First-principles data

With r2SCAN+D3(BJ), we obtain for a 2D form of CaSb2F12 (No. 5) (1 layer) an ionization potential (IP) of 11.24 eV.
Calculations on a 2D form of GeP (No. 164) (2 layers) with TASK yield an ionization potential (IP) of 5.03 eV.
With HSEsol+SOC, we obtain for a 2D form of SnGeO3 (No. 14) (2 layers) an ionization potential (IP) of 6.50 eV.
With HSE, we obtain for Na5HCl4(11-20) (No. 166) (5.8 Å film) an ionization potential (IP) of 5.41 eV.
With r²SCAN, we obtain for Cd3ZnS3Te(11-20) (No. 160) (4.1 Å film) an ionization potential (IP) of 5.46 eV.
Calculations on HfGeN2O(010) (No. 9) (12.3 Å film) with GGA-PBEsol yield an ionization potential (IP) of 4.88 eV.
Calculations on Cd5STe4(100) (No. 119) (9.0 Å film) with HLE16 yield an ionization potential (IP) of 6.73 eV.
With r²SCAN, we obtain for the (100) surface of Li2TlMnBr6 (P-1) (5.2 Å film) (remark: doubtful: the cells may differ in a second way, such as a distortion that only some of them made, so their differences needn't come from the stated change) an ionization potential (IP) of 6.04 eV.
Calculations on MgCN2(110) (No. 122) (15.8 Å film) with r²SCAN (remark: doubtful: the cells may differ in a second way, such as a distortion that only some of them made, so their differences needn't come from the stated change) yield an ionization potential (IP) of 6.58 eV.
With HSE, we obtain for Cd2Zn3Se5(11-20) (No. 160) (4.1 Å film) an ionization potential (IP) of 6.41 eV.
Calculations on In2Al3Sb5(010) (No. 44) (11.1 Å film) with r²SCAN yield an ionization potential (IP) of 4.93 eV.
Calculations on a thin (100)-oriented layer of Ca4GeS5 (about 9 Å thick (on the ordered crystal's own axes), with Cd for the outermost Ca) with HSEsol yield an ionization potential (IP) of 5.47 eV.